At the DFT-PBE level, orthorhombic Ti₂HfBa₃O₉ (space group #65) (under uniaxial strain of +2% in the [100] direction) shows a strain energy per atom of 4.143 meV per atom and a σ_uniaxial (tensile > 0) of 5.004 GPa.
At the Tersoff (force field) level, 21R-SiC (space group #160) (under uniaxial strain of +1.5% in the [1-100] direction) shows a strain energy per atom of 3.500 meV per atom and a σ_uniaxial (tensile > 0) of 7.379 GPa.
According to r2SCAN+rVV10, trigonal Se (space group P3221) (+1.2% biaxial strain in the (11-20) plane) has a strain energy per atom of 1.282 meV per atom and a mean in-plane stress σ_∥ (positive = tensile) of 0.686 GPa.
At the PET-OMat-S (machine-learned potential) level, trigonal Sn₂GeTe₃ (space group #164) (uniaxial [1-100] strain of +2.4%, laterally clamped) shows a strain energy per atom of 3.553 meV per atom and a σ_uniaxial (tensile > 0) of 1.519 GPa.
According to DFT-PBE, orthorhombic RuWNb₂O₈ (space group #35) (biaxial ε_∥ = -1%, (001) plane) has a strain energy per atom of 3.322 meV per atom and a mean in-plane stress σ_∥ (positive = tensile) of -4.323 GPa.
At the DFT-PBEsol level, perovskite-type NbRbO₃ (space group #38) (-4.5% biaxial strain parallel to (001), zero out-of-plane strain) shows a strain energy per atom of 71.30 meV per atom and a mean in-plane stress σ_∥ (positive = tensile) of -20.72 GPa.
At the DFT-PBEsol level, monoclinic LuLaO₃ (space group #12) (uniaxial [100] strain of +2%, laterally clamped) shows a strain energy per atom of 2.984 meV per atom and a σ_uniaxial (tensile > 0) of 3.615 GPa.
At the CHGNet 0.3.0 (machine-learned potential) level, orthorhombic PdPtSi₂ (space group #31) (+2.25% [001]/[100] shear strain) shows a strain energy per atom of 0.436 meV per atom and a σ_shear of 0.401 GPa.
According to PET-MAD-S 1.6 (machine-learned potential), orthorhombic Ti₂SrBaO₆ (space group #38) (under uniaxial strain of +1% in the [100] direction) has a strain energy per atom of 0.876 meV per atom and a σ_uniaxial (tensile > 0) of 2.253 GPa.
At the PBE+D3(BJ) level, rhombohedral ordered CdSe₀.₅Te₀.₅ (space group #160) (biaxial ε_∥ = +3%, (0001) plane) shows a strain energy per atom of 12.37 meV per atom and a mean in-plane stress σ_∥ (positive = tensile) of 2.011 GPa.
According to vdW-DF-C09, monoclinic Al₂GaB₃N₆ (space group #8) (under uniaxial strain of +0.75% in the [010] direction) has a strain energy per atom of 0.924 meV per atom and a σ_uniaxial (tensile > 0) of 4.389 GPa.
At the PET-OMAD-S (machine-learned potential) level, R8 Si (under uniaxial strain of +1% in the [0001] direction) shows a strain energy per atom of 0.870 meV per atom and a σ_uniaxial (tensile > 0) of 1.464 GPa.
At the PET-OMat-S (machine-learned potential) level, orthorhombic Zn₂MgO₃ (space group #36) (under uniaxial strain of +1.6% in the [010] direction) shows a strain energy per atom of 1.255 meV per atom and a σ_uniaxial (tensile > 0) of 2.046 GPa.
At the PET-OMat-S (machine-learned potential) level, Rb2KAsF6 (space group Fm-3m) (+0.75% shear strain between [001] and [110]) shows a strain energy per atom of 0.011 meV per atom and a σ_shear of 0.037 GPa.
According to DFT-PBEsol, AgCuS (space group Cmcm) (-1.2% uniaxial strain along [100]) has a strain energy per atom of 0.597 meV per atom and a σ_uniaxial (tensile > 0) of -0.873 GPa.
According to PET-OMat-S (machine-learned potential), monoclinic SnHfO₄ (space group #11) (biaxial ε_∥ = +1%, (010) plane) has a strain energy per atom of 1.727 meV per atom and a mean in-plane stress σ_∥ (positive = tensile) of 2.263 GPa.